Simulation summary

Crystal; Symmetry; Method; Result; measured
rhombohedral SrTaN2; R-3m; a learned potential, quasi-harmonic to first order, on a structure that the potential relaxed and DFT didn't; "MLIP-predicted CLTE at T = 300 K, averaged over the three axes 9.3 10⁻⁶/K; average linear CTE (300–1000 K, MLIP) 10.4 10⁻⁶/K; Grüneisen γ (300 K, ML potential) 2.11; (∂P/∂T)_V at 300 K from a machine-learned interatomic potential 5.43 MPa/K; linear thermal expansion coefficient along the a axis at 300 K from a machine-learning potential 10.2 10⁻⁶/K; linear thermal expansion coefficient along the b axis at 300 K from a machine-learned potential 10.2 10⁻⁶/K"; -
monoclinic PdTa2S6; C2/m; r²SCAN+rVV10; net magnetic moment μ 0.00 Bohr magnetons per atom; -
trigonal lithium niobate; -; vdW-DF-cx; "theoretical density 4.63 g/cm³; E_compound − E_competing phases -22 meV per atom"; density 4.6 g/cm³
orthorhombic silver tricyanomethanide; Fdd2; r²SCAN; "high-frequency relative permittivity 3.11; min ω_opt(Γ) 26 cm-1; maximum zone-center phonon frequency with LO-TO splitting 2303 cm-1"; -